Calculated properties

Crystal & System & Method & Remark & ΔE$_{scav}$ for O from this site to an interstitial position in the bulk-like part of the electrode (< 0 favourable) [eV] & Energy cost of moving oxygen from this site into an existing nitrogen vacancy in the electrode (negative when favourable) [eV] \\
\hline
V_O in TaN(001)/a-SiO$_2$/TaN(001) with 4.0 additional O/nm² & in a-SiO$_2$, 5.9 Å from the outermost atomic plane of the electrode at interface 1, coordinated by 2 Si, 8.0×10¹³ cm⁻² & r2SCAN & one site in one model; in the electrode's N vacancy, the O ends in a void beside the site; not checked against measurements & 4.35 & 4.24 \\